{"formula": "Ba2Cu2CoO2S2", "sg": "I4/mmm", "xc": "DFT-r2SCAN", "net magnetic moment μ [Bohr magnetons per atom]": 0.0}
{"formula": "VNiP2", "sg": "Pnma, no. 62", "xc": "DFT-r2SCAN", "maximum ρλ over the transport axes [×10⁻¹⁶ Ω m²]": 32.1}
{"formula": "K2BaCr2O8", "sg": "R-3m, no. 166", "xc": "GW (G₀W₀@r2SCAN)", "computed smallest direct gap [eV]": 5.78, "renormalisation factor Z at the valence-band maximum": 0.75, "QP weight at the CBM": 0.76, "computed band gap in the presence of spin-orbit coupling [eV]": 5.58, "computed minimum direct band gap with spin-orbit coupling [eV]": 5.77}
{"formula": "CuAgSb", "sg": "F-43m", "xc": "DFT-r2SCAN", "interband contribution to ε_2 at 0.5 eV": 18, "interband contribution to ε_2 at 0.75 eV": 25, "interband contribution to ε_2 at 1 eV": 18, "interband contribution to ε_2 at 1.25 eV": 6.6, "interband contribution to ε_2 at 1.5 eV": 3.3, "interband contribution to ε_2 at 2 eV": 1.3}
{"formula": "Cu2Au3In", "sg": "Cmmm", "xc": "DFT-r2SCAN", "n(Cu 3d) per atom summed over filled states": 9.8, "centre of gravity of the occupied Cu 3d states with respect to the Fermi energy [eV]": -2.55, "n(Au 5d) per atom summed over filled states": 9.7, "centre of gravity of the occupied Au 5d states with respect to the Fermi energy [eV]": -4.92, "n(In 5s) per atom summed over filled states": 1.3, "centre of gravity of the occupied In 5s states with respect to the Fermi energy [eV]": -6.31}
{"formula": "YRu", "sg": "P63/mmc, no. 194", "xc": "DFT-r2SCAN", "average imaginary part of the interband relative permittivity (800–2500 nm)": 10}
{"formula": "CaLaS2", "sg": "P4/mmm", "xc": "DFT-r2SCAN", "n(La 5d) per atom summed over filled states": 2.2, "n(La 4f) per atom summed over filled states": 0.2, "centre of gravity of the occupied La 4f states with respect to the Fermi energy [eV]": -3.15, "n(S 3p) per atom summed over filled states": 4.9, "centre of gravity of the occupied S 3p states with respect to the Fermi energy [eV]": -4.66}
{"formula": "CaSbSe2F", "sg": "P4/nmm, no. 129", "xc": "r2SCAN+rVV10", "mean Bader basin volume V_Bader of Ca [Å³]": 12.8, "mean Bader basin volume V_Bader of Sb [Å³]": 22.7, "mean Bader basin volume V_Bader of Se [Å³]": 31.8, "mean Bader basin volume V_Bader of F [Å³]": 13.1}